DFT results

At the r2SCAN+U+rVV10 level, KAgCo2Cl6 (C2/c) shows a net spin moment of 0.0 μ_B/atom.
At the DFT (r2SCAN) level, Pb2MgPuO8 (Cmmm) shows a net spin moment of 0.0 μ_B/atom.
According to r2SCAN+U, thallium manganese aluminum fluoride (TlMnAlF6) (#74) has a net spin moment of 0.0 μ_B/atom.
At the DFT (r2SCAN) level, the Sr-Mg-Pd compound SrMg3Pd2 (#191) shows a net spin moment of 0.1 μ_B/atom.
According to r2SCAN+rVV10, radium iridium bromide (Ra5IrBr5) (#12) has a net spin moment of 0.0 μ_B/atom.
According to r2SCAN+U, AgCuMgF6 (C2/c) has a net spin moment of 0.0 μ_B/atom.
According to DFT (r2SCAN), the Ca-La-Mg compound CaLa4Mg (#123) has a net spin moment of 0.0 μ_B/atom.
According to r2SCAN+U, sodium iron double molybdate (NaFeMo2O8) (#15) has a net spin moment of 0.0 μ_B/atom.
At the r2SCAN+rVV10 level, Cs3LiPu2Cl9 (P-3m1) shows a net spin moment of 0.7 μ_B/atom.
According to r2SCAN+rVV10, rubidium potassium europium iodide (Rb2KEuI6) (#12) has a net spin moment of 0.6 μ_B/atom.
According to r2SCAN+U, lithium copper uranium chloride (LiCu2UCl8) (#2) has a net spin moment of 0.1 μ_B/atom.
According to DFT (r2SCAN), Bi3PdO7 (C2221) has a net spin moment of 0.0 μ_B/atom.
According to DFT (r2SCAN), BaBiPuO6 (P-31c) has a net spin moment of 0.0 μ_B/atom.
According to r2SCAN+U, Sr7CaMn5Ti3O24 (#8) has a net spin moment of 0.1 μ_B/atom.
According to r2SCAN+U, Cr2SiO6 (#58) has a net spin moment of 0.4 μ_B/atom.
According to r2SCAN+U, KTP-type KCr(PO4)F has a net spin moment of 0.4 μ_B/atom.